DFT-r2SCAN gives the (10-11) surface of Sc4IrZnGa2 [R-3m] (ending in half a plane of Zn over Sc) a specific surface energy of 1.45 J m⁻².

DFT-r2SCAN predicts that the (101) surface of orthorhombic CrLaS$_{3}$ [Pnma] (S termination above La) has a specific surface energy of 0.83 J m⁻².

r2SCAN+rVV10 gives the (100) surface of MgCdTe2 [P-4m2] (ending in half a plane of CdTe over MgTe) a specific surface energy of 0.51 J m⁻².

r2SCAN+U gives the (0001) surface of trigonal F$_{6}$GaInMn [P312] (half a layer of In termination above 3 F) a specific surface energy of 0.09 J m⁻².

DFT-r2SCAN gives the (01$\bar{1}$8) surface of smithsonite (zinc carbonate) [R$\bar{3}$c] (O termination above ZnCO) a specific surface energy of 0.71 J m⁻².

DFT-r2SCAN predicts that the (10$\bar{1}$1) surface of hexagonal Fe$_{6}$Ge$_{6}$Zr [P6/mmm] (2 Ge termination above 3 Fe) has a specific surface energy of 1.45 J m⁻².

DFT-r2SCAN gives the (11-20) surface of ZnGaAsS [R3m] (ending in ZnGaAsS over ZnGaAsS) a specific surface energy of 0.59 J m⁻².

DFT-r2SCAN predicts that the (110) surface of orthorhombic LiNa$_{3}$O$_{7}$P$_{2}$ [C222$_{1}$] (Na termination above O (out of LiO), Li (out of LiO), O and NaPO) has a specific surface energy of 0.61 J m⁻².

DFT-r2SCAN gives the (010) surface of double perovskite IrNaO$_{6}$Pr$_{2}$ (O termination above O) a specific surface energy of 1.34 J m⁻².

r2SCAN+rVV10 predicts that the (100) surface of orthorhombic Ba$_{2}$BiMgSb [Cmc2$_{1}$] (Ba2BiMgSb termination above Ba2BiMgSb) has a specific surface energy of 0.80 J m⁻².

DFT-r2SCAN gives the (001) surface of monoclinic K$_{2}$MoO$_{3}$S [C2/m] (S termination above O) a specific surface energy of 0.17 J m⁻².

r2SCAN+rVV10 predicts that the (10$\bar{1}$1) surface of hexagonal AlCs$_{6}$K$_{3}$Sb$_{4}$ [P6$_{3}$/mmc] (half a layer of K termination above half a layer of Sb, half a layer of K and Cs) has a specific surface energy of 0.34 J m⁻².

DFT-r2SCAN predicts that the (100) surface of cubic calcium nitride fluoride (Ca$_{2}$NF) [Fd$\bar{3}$m] (Ca termination above NF) has a specific surface energy of 0.69 J m⁻².

DFT-r2SCAN predicts that the (10$\bar{1}$0) surface of hexagonal As$_{12}$Ni$_{16}$Y$_{5}$Zr$_{3}$ [P$\bar{6}$2m] (Ni termination above As) has a specific surface energy of 1.50 J m⁻².

DFT-r2SCAN gives the (010) surface of BaMnO2Se [Cmcm] (ending in Se over Ba) a specific surface energy of 0.38 J m⁻².

DFT-r2SCAN predicts that the (110) surface of orthorhombic calcium pyrotantalate (Ca$_{2}$Ta$_{2}$O$_{7}$) [Cmc2$_{1}$] (CaO termination above O) has a specific surface energy of 1.23 J m⁻².

DFT-r2SCAN gives the (100) surface of Mg2Si [Pnma] (ending in Mg over Mg and 2 Si) a specific surface energy of 0.74 J m⁻².

r2SCAN+U+rVV10 gives the (001) surface of orthorhombic C$_{4}$H$_{6}$MnO$_{6}$ [P2$_{1}$2$_{1}$2$_{1}$] (H (out of H$_{3}$O$_{2}$) termination above H$_{2}$O$_{2}$ (out of H$_{3}$O$_{2}$) and MnO) a specific surface energy of 0.47 J m⁻².

DFT-r2SCAN gives the (101) surface of orthorhombic CsCu$_{5}$Se$_{3}$ [Pmma] (Cu termination above Se) a specific surface energy of 0.34 J m⁻².

DFT-r2SCAN gives the (10-11) surface of Y4PdAg2Ga [R-3m] (ending in half a plane of Pd over Y) a specific surface energy of 1.27 J m⁻².

DFT-r2SCAN gives the (110) surface of TaFeRu2 [Fm-3m] (ending in TaFeRu2 over TaFeRu2) a specific surface energy of 2.80 J m⁻².

DFT-r2SCAN predicts that the (010) surface of monoclinic silver tellurite (Ag$_{2}$TeO$_{3}$) [P2$_{1}$/c] (O termination above Ag) has a specific surface energy of 0.38 J m⁻².

r2SCAN+U gives the (211) surface of Er2Mn2O7 [Fd-3m] (ending in half a plane of ErMn over 2 O) a specific surface energy of 2.00 J m⁻².

DFT-r2SCAN gives the (001) surface of monoclinic ZrO2 [P21/c] (ending in O over O and Zr) a specific surface energy of 1.63 J m⁻². In the lab, ZrO2 (monoclinic, P21/c) shows a mean surface energy of 3.4 J/m² (surface enthalpy, anhydrous surface, averaged over facets, calorimetry on nanoparticles).